| compound | space group | method | remark | bulk modulus [GPa] | observed |
|---|---|---|---|---|---|
| monoclinic Br2 Co1 F2 K2 | C2/m, monoclinic | CHGNet 0.3.0 (machine-learned potential) | - | 23 | - |
| SrCa2NAs | P4/mmm | PBEsol | - | 60 | - |
| NaGeAs | R3m | PBEsol | - | 37 | - |
| InGa3As3Sb | P3m1 | PBEsol | - | 59 | - |
| rhombohedral C1 Cd1 N2 | R-3m, rhombohedral | r²SCAN | - | 99 | - |
| monoclinic Hg3 S1 Te2 | Cc, monoclinic | Stillinger-Weber (force field) | - | 49 | - |
| cubic Ga1 Nb1 Pt1 | F-43m, cubic | PET-OMat-S (machine-learned potential) | - | 156 | - |
| cubic Ag1 Al1 In1 La1 | F-43m, cubic | PBEsol | - | 67 | - |
| orthorhombic C2 N2 Nb1 V3 | Pmm2, orthorhombic | PBEsol | - | 317 | - |
| cubic Hf2 Mo1 Pt1 | Fm-3m, cubic | r²SCAN | - | 193 | - |
| orthorhombic Cu1 Mo3 | Immm, orthorhombic | PBEsol | - | 241 | - |
| trigonal C6 Si5 Ti1 | P3m1, trigonal | PBEsol | - | 210 | - |
| trigonal ordered Zr0.5Hf0.5NbN2 | P3m1, trigonal | PBEsol | - | 302 | - |
| K2Zn2STe2 | C2/m | PBEsol | - | 23 | - |
| tetragonal Se4 Tl2 Zn1 | P-42m, tetragonal | PBEsol | - | 34 | - |
| monoclinic Ge3 S2 Se2 Sn3 Te2 | Cm, monoclinic | r²SCAN | - | 30 | - |
| trigonal C3 Si2 Ta1 | P3m1, trigonal | N12 | - | 225 | - |
| Ga4SbAsBi2 | I-4 | PBEsol | - | 50 | - |
| cubic Cd1 Cl3 Fr1 | Pm-3m, cubic | PBEsol+D3(BJ)+SOC | - | 40 | - |
| cubic RuTe2 | - | PET-OMAD-S (machine-learned potential) | - | 113 | - |
| monoclinic ordered Hf0.25Zr0.75Pb2 | Cm, monoclinic | r²SCAN | - | 78 | - |
| trigonal Cd1 Mg3 O6 Zn2 | P3m1, trigonal | SevenNet-l3i5 (machine-learned potential) | - | 114 | - |
| orthorhombic ordered TiPtGe0.75Si0.25 | Pmm2, orthorhombic | PET-OMat-S (machine-learned potential) | - | 156 | - |
| rhombohedral Ge1 Ir3 Sr2 | R-3m, rhombohedral | PBEsol | - | 139 | - |
| YZrCu2 | Fm-3m | HISS | doubtful | 86 | - |
| hexagonal Co1 In2 Zr6 | P-62m, hexagonal | SevenNet-l3i5 (machine-learned potential) | - | 98 | - |
| orthorhombic Lu1 Zr3 | Pmm2, orthorhombic | MACE-MPA-0 (machine-learned potential) | - | 81 | - |
| monoclinic Mg1 O3 Si1 | C2/m, monoclinic | rigid-ion Morse (force field) | - | 145 | Mg1 O3 Si1 (Ca-poor pyroxene): bulk modulus = 108 GPa (adiabatic) |
| orthorhombic P2 Se1 Y3 | Immm, orthorhombic | PBEsol | - | 91 | - |
| monoclinic Ga1 In1 O1 Se2 | Cc, monoclinic | PBEsol | - | 15 | - |
| Sc2PdAu3 | P4mm | MACE-MPA-0 (machine-learned potential) | - | 119 | - |
| cubic Li1 Na2 Sb1 | F-43m, cubic | optB88-vdW | - | 26 | - |